With DFT-r2SCAN, we obtain for monoclinic Ag3Ni2La4 (space group P2/m, monoclinic) a ρ × λ (worst axis) of 25.1 ×10⁻¹⁶ Ω m². Calculations on hexagonal Zr4GaN3 (space group P63/mmc, hexagonal) with DFT-r2SCAN yield a ρ × λ (worst axis) of 26.8 ×10⁻¹⁶ Ω m². Calculations on orthorhombic Mn8Ge (space group Fmmm, orthorhombic) with DFT-r2SCAN yield a ρ × λ (worst axis) of 23.5 ×10⁻¹⁶ Ω m². Calculations on Ni3Mn2V(PO4)6 (space group R3) with r²SCAN+U yield a ρ × λ (worst axis) of 137 ×10⁻¹⁶ Ω m² and a spin polarisation of the current of 100 %. With DFT-r2SCAN, we obtain for orthorhombic PdYSi (space group Imm2, orthorhombic) a ρ × λ (worst axis) of 55.5 ×10⁻¹⁶ Ω m². With DFT-r2SCAN, we obtain for tetragonal Ni4MgLa2Si3 (space group P-4m2, tetragonal) a ρ × λ (worst axis) of 30.1 ×10⁻¹⁶ Ω m². Calculations on tetragonal Zn4Cu4Pd (space group I4/mmm, tetragonal) with DFT-r2SCAN yield a ρ × λ (worst axis) of 8.28 ×10⁻¹⁶ Ω m². With DFT-r2SCAN, we obtain for orthorhombic Ga2Ag4La (space group Cmmm, orthorhombic) a ρ × λ (worst axis) of 14.4 ×10⁻¹⁶ Ω m².